| compound | symmetry | system | functional | remark | result | experimental value |
|---|---|---|---|---|---|---|
| rhombohedral AlYCO | R-3m | - | PBEsol | without LO-TO splitting | highest optical phonon frequency at Γ 749 cm^-1 | - |
| orthorhombic AlRhRuMo5 | Pmm2 | - | PET-OMat-S (machine-learned potential) | without LO-TO splitting | highest optical phonon frequency at Γ 362 cm^-1 | - |
| MgSnO3 | R3c | - | PBE0-1/3 | - | calculated bandgap 5.68 eV | MgSnO3 (phase not stated): optical gap = 3.38 eV (film, direct allowed, spray-deposited from 1:1 Mg:Sn solution, annealed at 500 C, Tauc plot) |
| tetragonal Pb2Ru | I4/mcm | at 3 GPa | r²SCAN | - | wavenumber of the lowest-lying optical phonon at the Brillouin zone centre (negative if imaginary) 53.00 cm^-1 | - |
| monoclinic Ir5Mn | P2/m | - | PBEsol | doubtful: it relaxed to a cell whose proportions differ from the given one's by over 8% | volume per atom 13.6 Å3/atom | - |
| monoclinic MoNbSi4 | C2/m | - | HSE06 | - | volume per atom 13.9 Å3/atom | - |
| tetragonal CuSr2O4 | I4/mmm | at 8 GPa | r²SCAN | - | unit-cell edge length a 3.774 Å; cell length c 12.04 Å; mass density 5.865 g cm⁻³; average nearest-neighbor distance 2.040 Å; shortest O–neighbor distance in the first coordination shell 1.887 Å; distance from oxygen to the furthest atom in its first coordination sphere 1.894 Å | CuSr2O4 (I4/mmm) at ambient pressure: a = 3.795, c = 12.507 Å (oxygen content 4-δ) |
| rhombohedral HfSnO3 | R3m | - | BLYP | - | volume per atom 15.2 Å3/atom | - |
| tetragonal CuSrBa | I4mm | - | LDA | - | E_f 0.04 eV per atom | - |
| orthorhombic CuMn5 | Cmmm | - | SevenNet-0 (machine-learned potential) | doubtful: it relaxed to a cell whose proportions differ from the given one's by over 8% | volume per atom 11.3 Å3/atom | - |
| hexagonal TiSTe | P-6m2 | at 1.5 GPa | r²SCAN | - | DOS near EF (about ±0.2 eV) 0.651 states/eV per atom; spin polarization around the Fermi energy 28.87 %; largest on-site spin moment 0.153 Bohr magnetons | - |
| tetragonal CoZn3N | P4/mmm | - | PBEsol | - | aggregate shear-wave velocity VS 1.962 km s⁻¹; θD^el 286.6 K | - |
| cubic Cd3CaO4 | Pm-3m | - | PBEsol | - | E_f -1.58 eV per atom | - |
| tetragonal ZnHgSe2 | P-4m2 | at 3 GPa | HSE06 | - | calculated bandgap 1.02 eV | - |
| tetragonal NbAlO4 | I41md | - | r²SCAN | - | volume per atom 10.3 Å3/atom | - |
| rhombohedral ScAsO3 | R3m | constrained to the YAsO3 lattice | r²SCAN | - | average nearest-neighbor distance 1.890 Å; mean distance d_avg of the 6 nearest atoms from the Sc site 2.288 Å | - |